Relaxed structures from a DFT study of B on Si's site next to Sc on Si's site in SiC (P63mc); 4H polytype, on the hexagonal site of Si and the quasi-cubic site of Si

They can include metastable forms, forms that only their symmetry keeps from distorting, and reference structures, such as a clean host or a free molecule. Many lattices were held, and may come from another functional. Learned potentials proposed many of the starting structures, and made any amorphous part.

A supercell with the defect (1 B, 80 C, 1 Sc and 78 Si atoms, charge -1, net moment 1 μB), relaxed in HSE06:
160
Lattice="-6.1558 10.6622 0 7.6948 -2.6655 -10.0772 -12.3116 -5.3311 0" pbc="T T T"
Si -1.54 -2.667 -10.075
Si 7.68 -2.662 -10.076
Si 4.62 -2.644 -10.075
Si 4.615 2.648 -10.076
C -6.154 -5.329 -8.185
C -3.08 -5.33 -8.186
C -7.694 -2.67 -8.183
C -4.617 -2.667 -8.185
C -1.537 -2.664 -8.184
C 1.538 -2.666 -8.191
C 4.618 -2.658 -8.181
C -9.232 0 -8.191
C -6.154 -0.003 -8.189
C -3.076 -0.004 -8.185
C 0 0.001 -8.19
C 3.081 -0.002 -8.181
C -10.776 2.668 -8.183
C -7.697 2.668 -8.19
C -1.542 2.67 -8.206
C 1.543 2.665 -8.189
C -6.16 5.335 -8.185
C -3.076 5.328 -8.206
C 0.003 5.333 -8.19
C -4.608 2.671 -8.106
Si -3.078 -3.554 -7.554
Si -0.002 -3.557 -7.555
Si -7.69 -0.886 -7.561
Si -4.618 -0.891 -7.552
Si -1.542 -0.888 -7.556
Si 1.538 -0.89 -7.559
Si -9.23 1.779 -7.561
Si -6.14 1.786 -7.566
Si -3.093 1.781 -7.557
Si -0.002 1.778 -7.564
Si 3.079 1.776 -7.554
Si -7.698 4.443 -7.553
Si -4.621 4.428 -7.557
Si -1.54 4.442 -7.566
Si 1.542 4.443 -7.56
Si -3.079 7.107 -7.564
Si 0 7.109 -7.556
Si -4.619 -6.215 -7.547
Si -6.152 -3.557 -7.546
Si 4.626 -0.881 -7.539
C -9.234 -3.554 -5.662
C -3.077 -3.553 -5.664
C -10.774 -0.888 -5.664
C -7.696 -0.887 -5.668
C -4.617 -0.897 -5.652
C -1.537 -0.889 -5.661
C 1.54 -0.889 -5.666
C -12.312 1.776 -5.664
C -9.233 1.775 -5.669
C -6.166 1.771 -5.657
C -3.067 1.77 -5.653
C 0 1.779 -5.666
C -10.775 4.447 -5.651
C -7.702 4.447 -5.652
C -1.542 4.442 -5.667
C -4.618 4.456 -5.654
C -6.156 7.11 -5.66
C -3.078 7.109 -5.669
C -7.677 -6.208 -5.635
C -6.153 -3.558 -5.65
Si -4.618 2.666 -5.053
Si -9.23 -5.331 -5.038
Si -6.129 -5.315 -4.963
Si -10.77 -2.665 -5.039
Si -7.691 -2.66 -5.043
Si -4.612 -2.68 -5.008
Si -1.54 -2.666 -5.038
Si -9.231 0.002 -5.042
Si -6.155 -0.001 -5.037
Si -3.078 -0.003 -5.036
Si 0.001 0 -5.041
Si -13.85 2.669 -5.04
Si -10.767 2.666 -5.044
Si -7.695 2.667 -5.037
Si -1.54 2.664 -5.038
Si -9.244 5.343 -5.009
Si -6.158 5.333 -5.035
Si -3.081 5.334 -5.039
Si -0.001 5.332 -5.04
Si -4.617 7.997 -5.04
C -9.229 -5.334 -3.161
C -7.695 -2.652 -3.166
C -9.232 0 -3.154
C 0.002 0.001 -3.151
C -13.85 2.669 -3.162
C -10.76 2.656 -3.167
C -4.618 2.663 -3.153
C -4.607 -2.76 -3.125
C -10.771 -2.665 -3.148
C -12.311 0 -3.148
C -6.151 -0.014 -3.147
C -3.082 -0.012 -3.147
C -7.703 2.676 -3.147
C -1.538 2.664 -3.147
C -6.167 5.333 -3.147
C -3.078 5.331 -3.149
C -9.31 5.385 -3.125
C -7.691 7.999 -3.149
C -4.614 7.997 -3.15
C -12.212 5.388 -3.037
B -10.695 6.263 -2.555
Si -10.768 -4.443 -2.515
Si -7.698 -4.415 -2.524
Si -12.31 -1.777 -2.517
Si -9.228 -1.773 -2.518
Si -6.132 -1.815 -2.531
Si -3.092 -1.804 -2.529
Si -13.849 0.892 -2.515
Si -10.766 0.89 -2.519
Si -7.694 0.888 -2.523
Si -4.617 0.883 -2.524
Si -1.542 0.883 -2.521
Si -12.288 3.535 -2.525
Si -15.381 3.557 -2.522
Si -9.253 3.591 -2.532
Si -6.158 3.555 -2.524
Si -3.08 3.552 -2.521
Si -7.724 6.22 -2.531
Si -4.62 6.219 -2.521
Si -6.155 8.885 -2.522
C -10.44 6.411 -0.886
C -12.311 3.345 -0.69
C -14.028 6.321 -0.688
C -10.809 -4.445 -0.621
C -12.314 -1.778 -0.621
C -9.247 -1.752 -0.621
C -6.162 -1.782 -0.627
C -13.868 0.856 -0.62
C -10.757 0.862 -0.621
C -7.694 0.888 -0.624
C -4.621 0.886 -0.623
C -1.544 0.897 -0.623
C -9.239 3.55 -0.628
C -3.085 3.541 -0.622
C -15.385 3.554 -0.625
C -6.153 3.552 -0.623
C -7.647 6.229 -0.629
C -4.605 6.218 -0.623
C -9.202 8.921 -0.627
C -6.15 8.889 -0.623
Sc -12.214 5.384 -0.227
Si -10.777 -2.666 -0.001
Si -7.727 -2.656 -0.003
Si -12.312 -0.004 -0.001
Si -6.162 -0.003 -0.006
Si -13.85 2.635 -0.009
Si -10.778 2.631 -0.004
Si -16.922 2.667 -0.005
Si -7.697 2.663 -0.006
Si -4.62 2.658 0.001
Si -1.54 2.668 0
Si -15.414 5.344 -0.009
Si -9.171 5.325 -0.024
Si -6.133 5.327 -0.002
Si -7.682 8.002 -0.003
Si -10.746 8.053 -0.024
